Relaxed structures from a DFT study of Mo3Al (Pm-3n); Cr3Si-type structure, in tension along [111]

They can include metastable forms, forms that only their symmetry keeps from distorting, and reference structures, such as a clean host or a free molecule. Many lattices were held, and may come from another functional.

The crystal (Mo3Al), relaxed in r2SCAN with its tensile strain held at 1% and its other strains free:
{"group": "R-3c", "cell": {"a": 6.974, "c": 8.652}, "sites": [["Al", "6b", 0, 0, 0], ["Mo", "18e", 0, 0.2497, 0.75]]}

The crystal (Mo3Al), relaxed in r2SCAN with its tensile strain held at 2.5% and its other strains free:
{"group": "R-3c", "cell": {"a": 6.945, "c": 8.78}, "sites": [["Al", "6b", 0, 0, 0], ["Mo", "18e", 0, 0.2492, 0.75]]}

The crystal (Mo3Al), relaxed in r2SCAN with its tensile strain held at 5% and its other strains free:
{"group": "R-3c", "cell": {"a": 6.9, "c": 8.994}, "sites": [["Al", "6b", 0, 0, 0], ["Mo", "18e", 0, 0.2484, 0.75]]}

The crystal (Mo3Al), relaxed in r2SCAN with its tensile strain held at 7.5% and its other strains free:
{"group": "R-3c", "cell": {"a": 6.858, "c": 9.208}, "sites": [["Al", "6b", 0, 0, 0], ["Mo", "18e", 0, 0.2476, 0.75]]}

The crystal (Mo3Al), relaxed in r2SCAN with its tensile strain held at 10% and its other strains free:
{"group": "R-3c", "cell": {"a": 6.818, "c": 9.423}, "sites": [["Al", "6b", 0, 0, 0], ["Mo", "18e", 0, 0.2469, 0.75]]}

The crystal (Mo3Al), relaxed in r2SCAN with its tensile strain held at 12.5% and its other strains free:
{"group": "R-3c", "cell": {"a": 6.78, "c": 9.637}, "sites": [["Al", "6b", 0, 0, 0], ["Mo", "18e", 0, 0.2461, 0.75]]}

The crystal (Mo3Al), relaxed in r2SCAN with its tensile strain held at 15% and its other strains free:
{"group": "R-3c", "cell": {"a": 6.742, "c": 9.851}, "sites": [["Al", "6b", 0, 0, 0], ["Mo", "18e", 0, 0.2452, 0.75]]}

The crystal (Mo3Al), relaxed in r2SCAN with its tensile strain held at 17.5% and its other strains free:
{"group": "R-3c", "cell": {"a": 6.705, "c": 10.065}, "sites": [["Al", "6b", 0, 0, 0], ["Mo", "18e", 0, 0.2443, 0.75]]}

The crystal (Mo3Al), relaxed in r2SCAN with its tensile strain held at 20% and its other strains free:
{"group": "R-3c", "cell": {"a": 6.668, "c": 10.279}, "sites": [["Al", "6b", 0, 0, 0], ["Mo", "18e", 0, 0.2434, 0.75]]}

The crystal (Mo3Al), relaxed in r2SCAN with its tensile strain held at 25% and its other strains free:
{"group": "R-3c", "cell": {"a": 6.586, "c": 10.707}, "sites": [["Al", "6b", 0, 0, 0], ["Mo", "18e", 0, 0.2409, 0.75]]}

The crystal (Mo3Al), relaxed in r2SCAN with its tensile strain held at 22.5% and its other strains free:
{"group": "R-3c", "cell": {"a": 6.627, "c": 10.493}, "sites": [["Al", "6b", 0, 0, 0], ["Mo", "18e", 0, 0.2422, 0.75]]}

The crystal (Mo3Al), relaxed in PBEsol with its tensile strain held at 1% and its other strains free:
{"group": "R-3c", "cell": {"a": 6.939, "c": 8.609}, "sites": [["Al", "6b", 0, 0, 0], ["Mo", "18e", 0, 0.2497, 0.75]]}

The crystal (Mo3Al), relaxed in PBEsol with its tensile strain held at 2.5% and its other strains free:
{"group": "R-3c", "cell": {"a": 6.91, "c": 8.737}, "sites": [["Al", "6b", 0, 0, 0], ["Mo", "18e", 0, 0.2492, 0.75]]}

The crystal (Mo3Al), relaxed in PBEsol with its tensile strain held at 5% and its other strains free:
{"group": "R-3c", "cell": {"a": 6.865, "c": 8.95}, "sites": [["Al", "6b", 0, 0, 0], ["Mo", "18e", 0, 0.2484, 0.75]]}

The crystal (Mo3Al), relaxed in PBEsol with its tensile strain held at 7.5% and its other strains free:
{"group": "R-3c", "cell": {"a": 6.823, "c": 9.163}, "sites": [["Al", "6b", 0, 0, 0], ["Mo", "18e", 0, 0.2476, 0.75]]}

The crystal (Mo3Al), relaxed in PBEsol with its tensile strain held at 10% and its other strains free:
{"group": "R-3c", "cell": {"a": 6.782, "c": 9.376}, "sites": [["Al", "6b", 0, 0, 0], ["Mo", "18e", 0, 0.2469, 0.75]]}

The crystal (Mo3Al), relaxed in PBEsol with its tensile strain held at 12.5% and its other strains free:
{"group": "R-3c", "cell": {"a": 6.743, "c": 9.59}, "sites": [["Al", "6b", 0, 0, 0], ["Mo", "18e", 0, 0.2462, 0.75]]}

The crystal (Mo3Al), relaxed in PBEsol with its tensile strain held at 15% and its other strains free:
{"group": "R-3c", "cell": {"a": 6.705, "c": 9.803}, "sites": [["Al", "6b", 0, 0, 0], ["Mo", "18e", 0, 0.2454, 0.75]]}

The crystal (Mo3Al), relaxed in PBEsol with its tensile strain held at 17.5% and its other strains free:
{"group": "R-3c", "cell": {"a": 6.667, "c": 10.016}, "sites": [["Al", "6b", 0, 0, 0], ["Mo", "18e", 0, 0.2446, 0.75]]}

The crystal (Mo3Al), relaxed in PBEsol with its tensile strain held at 20% and its other strains free:
{"group": "R-3c", "cell": {"a": 6.629, "c": 10.229}, "sites": [["Al", "6b", 0, 0, 0], ["Mo", "18e", 0, 0.2438, 0.75]]}

The crystal (Mo3Al), relaxed in PBEsol with its tensile strain held at 25% and its other strains free:
{"group": "R-3c", "cell": {"a": 6.543, "c": 10.655}, "sites": [["Al", "6b", 0, 0, 0], ["Mo", "18e", 0, 0.2414, 0.75]]}

The crystal (Mo3Al), relaxed in PBEsol with its tensile strain held at 22.5% and its other strains free:
{"group": "R-3c", "cell": {"a": 6.587, "c": 10.442}, "sites": [["Al", "6b", 0, 0, 0], ["Mo", "18e", 0, 0.2427, 0.75]]}

The crystal (Mo3Al), relaxed in PBEsol with its tensile strain held at 21.3% and its other strains free:
{"group": "R-3c", "cell": {"a": 6.607, "c": 10.34}, "sites": [["Al", "6b", 0, 0, 0], ["Mo", "18e", 0, 0.2432, 0.75]]}

The crystal (Mo3Al), relaxed in RPBE with its tensile strain held at 1% and its other strains free:
{"group": "R-3c", "cell": {"a": 7.038, "c": 8.731}, "sites": [["Al", "6b", 0, 0, 0], ["Mo", "18e", 0, 0.2497, 0.75]]}

The crystal (Mo3Al), relaxed in RPBE with its tensile strain held at 2.5% and its other strains free:
{"group": "R-3c", "cell": {"a": 7.009, "c": 8.861}, "sites": [["Al", "6b", 0, 0, 0], ["Mo", "18e", 0, 0.2492, 0.75]]}

The crystal (Mo3Al), relaxed in RPBE with its tensile strain held at 5% and its other strains free:
{"group": "R-3c", "cell": {"a": 6.964, "c": 9.077}, "sites": [["Al", "6b", 0, 0, 0], ["Mo", "18e", 0, 0.2483, 0.75]]}

The crystal (Mo3Al), relaxed in RPBE with its tensile strain held at 7.5% and its other strains free:
{"group": "R-3c", "cell": {"a": 6.922, "c": 9.293}, "sites": [["Al", "6b", 0, 0, 0], ["Mo", "18e", 0, 0.2475, 0.75]]}

The crystal (Mo3Al), relaxed in RPBE with its tensile strain held at 10% and its other strains free:
{"group": "R-3c", "cell": {"a": 6.881, "c": 9.51}, "sites": [["Al", "6b", 0, 0, 0], ["Mo", "18e", 0, 0.2467, 0.75]]}

The crystal (Mo3Al), relaxed in RPBE with its tensile strain held at 12.5% and its other strains free:
{"group": "R-3c", "cell": {"a": 6.842, "c": 9.726}, "sites": [["Al", "6b", 0, 0, 0], ["Mo", "18e", 0, 0.2459, 0.75]]}

The crystal (Mo3Al), relaxed in RPBE with its tensile strain held at 15% and its other strains free:
{"group": "R-3c", "cell": {"a": 6.805, "c": 9.942}, "sites": [["Al", "6b", 0, 0, 0], ["Mo", "18e", 0, 0.2451, 0.75]]}

The crystal (Mo3Al), relaxed in RPBE with its tensile strain held at 17.5% and its other strains free:
{"group": "R-3c", "cell": {"a": 6.767, "c": 10.158}, "sites": [["Al", "6b", 0, 0, 0], ["Mo", "18e", 0, 0.2442, 0.75]]}

The crystal (Mo3Al), relaxed in RPBE with its tensile strain held at 20% and its other strains free:
{"group": "R-3c", "cell": {"a": 6.729, "c": 10.374}, "sites": [["Al", "6b", 0, 0, 0], ["Mo", "18e", 0, 0.2433, 0.75]]}

The crystal (Mo3Al), relaxed in RPBE with its tensile strain held at 22.5% and its other strains free:
{"group": "R-3c", "cell": {"a": 6.688, "c": 10.59}, "sites": [["Al", "6b", 0, 0, 0], ["Mo", "18e", 0, 0.2422, 0.75]]}

The crystal (Mo3Al), relaxed in RPBE with its tensile strain held at 25% and its other strains free:
{"group": "R-3c", "cell": {"a": 6.644, "c": 10.806}, "sites": [["Al", "6b", 0, 0, 0], ["Mo", "18e", 0, 0.2407, 0.75]]}

The crystal (Mo3Al), relaxed in RPBE with its tensile strain held at 23.75% and its other strains free:
{"group": "R-3c", "cell": {"a": 6.666, "c": 10.698}, "sites": [["Al", "6b", 0, 0, 0], ["Mo", "18e", 0, 0.2414, 0.75]]}

The crystal (Mo3Al), relaxed in RPBE with its tensile strain held at 21.31% and its other strains free:
{"group": "R-3c", "cell": {"a": 6.706, "c": 10.487}, "sites": [["Al", "6b", 0, 0, 0], ["Mo", "18e", 0, 0.2427, 0.75]]}
